First-principles data

Compound; Case; Theory; Remark; ²H C_Q [MHz]; Quadrupole asymmetry parameter η
gallium zinc oxide (amorphous, 1 Ga per 1 Zn); "H atom (of a hydroxyl; nearest O at 0.961 and 2.33 Å; its O has Ga at 1.87 Å (which has 4 O), Zn at 2.10 Å (4 O)) at interstitial H (charge -1; as a hydroxyl; nearest metals Ga at 2.4 Å, Ga at 2.6 Å, Zn at 2.7 Å, Ga at 2.8 Å and Ga at 2.8 Å)"; HSE06 on r2SCAN geometries; "such values missed their lab check, which had only other elements; a learned potential made the glass; metals trap two of the electrons"; 0.315; 0.03
indium gallium oxide (amorphous, 1 In per 5 Ga); "H atom (neighbours Ga at 1.53 Å (which has 3 O), Ga at 1.93 Å (3 O); nearest O at 2.62 and 2.74 Å; H at 1.89 Å) at an O vacancy holding two H (charge 0; as two H on metals; the missing O was bonded to 1 In and 2 Ga; nearest metals Ga at 1.6 Å, Ga at 2.1 Å, In at 2.4 Å, Ga at 3.2 Å and Ga at 3.6 Å)"; HSE06 on r2SCAN geometries; "such values missed their lab check, which had only other elements; a learned potential made the glass"; 0.102; 0.06
amorphous mixed oxide of indium, gallium and zinc in the atomic proportions 1:1:4; "H atom (neighbours Zn at 1.65 Å (which has 3 O), Zn at 1.89 Å (4 O); nearest O at 2.49 and 2.59 Å) at an O vacancy with one H 2.1 Å away (charge -1; as H on metal; the missing O was bonded to 1 Ga and 2 Zn; the metals nearest to the vacant site are Ga at 1.5 Å, Zn at 1.6 Å, Zn at 1.9 Å, Ga at 3.3 Å and Zn at 3.4 Å)"; LAK on r2SCAN geometries; "such values missed their lab check, which had only other elements; a learned potential made the glass; it may ionize in a larger cell; metals trap two of the electrons, and in HSE06 such forms are almost never as stable as charge +1"; 0.044; 0.56
indium zinc oxide (amorphous, 1 In per 2 Zn); "H atom (of a hydroxyl; nearest O at 0.974 and 2.08 Å; its O has Zn at 2.07 Å (which has 4 O), In at 2.17 Å (5 O), Zn at 2.21 Å (4 O)) at an O vacancy holding two H (charge +2; as one H on metal and a hydroxyl; the missing O was bonded to 2 In and 2 Zn; nearest metals In at 2.1 Å, Zn at 2.1 Å, Zn at 2.4 Å, In at 2.8 Å and Zn at 3.0 Å)"; LAK on r2SCAN geometries; "such values missed their lab check, which had only other elements; a learned potential made the glass"; 0.269; 0.03
indium zinc oxide (amorphous, 1 In per 1 Zn); "H atom (of a hydroxyl; nearest O at 0.974 and 1.84 Å; its O has Zn at 2.05 Å (which has 5 O), Zn at 2.05 Å (4 O)) at interstitial H (charge -1; as a hydroxyl; nearest metals Zn at 2.5 Å, Zn at 2.7 Å, In at 2.8 Å, In at 2.8 Å and In at 3.0 Å)"; r²SCAN; "such values missed their lab check, which had only other elements; a learned potential made the glass; it may ionize in a larger cell; metals trap two of the electrons, and in HSE06 such forms are almost never as stable as charge +1"; 0.262; 0.04
amorphous mixed oxide of indium, gallium and zinc in the atomic proportions 1:4:1; "H atom (neighbours Ga at 1.58 Å (which has 3 O), Ga at 1.93 Å (4 O); nearest O at 2.52 and 2.67 Å) at an O vacancy holding one H (charge -1; as H on metal; the missing O was bonded to 1 In and 2 Ga; nearest metals Ga at 1.8 Å, Ga at 2.0 Å, In at 2.5 Å, Zn at 3.3 Å and Ga at 3.4 Å)"; HSE06 on r2SCAN geometries; "such values missed their lab check, which had only other elements; a learned potential made the glass; it may ionize in a larger cell; metals trap two of the electrons, and in HSE06 such forms are almost never as stable as charge +1"; 0.093; 0.09
indium gallium oxide (amorphous, 2 In per 1 Ga); "H atom (neighbours Ga at 1.77 Å (which has 4 O), In at 1.88 Å (5 O); nearest O at 2.42 and 2.50 Å; H at 2.00 Å) at an O vacancy holding two H (charge 0; as two H on metals; the missing O was bonded to 1 In and 2 Ga; nearest metals Ga at 2.0 Å, Ga at 2.1 Å, In at 2.4 Å, In at 2.9 Å and Ga at 3.6 Å)"; r²SCAN; "such values missed their lab check, which had only other elements; a learned potential made the glass"; 0.047; 0.56
amorphous InGaZnO4 (cooled at 3 K/ps); "H atom (neighbours Zn at 1.62 Å (which has 3 O), In at 2.11 Å (6 O); nearest O at 2.48 and 2.64 Å) at an O vacancy with one H 2.2 Å away (charge -1; as H on metal; the missing O was bonded to 2 Ga and 1 Zn; the metals nearest to the vacant site are Ga at 1.6 Å, Ga at 1.6 Å, Zn at 2.1 Å, Ga at 3.2 Å and Zn at 3.4 Å)"; r²SCAN; "such values missed their lab check, which had only other elements; a learned potential made the glass; metals trap two of the electrons, and in HSE06 such forms are almost never as stable as charge +1"; 0.045; 0.42